Computed values

Formula & Symmetry & System & Functional & Result \\
\hline
orthorhombic TiSi$_3$C$_4$ & Pmm2, #25 & +1% (001) biaxial strain & DFT-r2SCAN & longest Ti–X distance (X = first-shell neighbor) 2.043 angstrom; strain perpendicular to the (001) plane -0.877 % \\
trigonal TiMoS$_3$Se & P3m1, #156 & +0.75% axial strain in the [11-20] direction & vdW-DF-cx & N(E) within ~0.2 eV of E$_F$ 0.360 states/eV per atom; E$_{strain}$ 0.544 meV atom⁻¹; uniaxial tensile stress (negative in compression) 1.184 GPa \\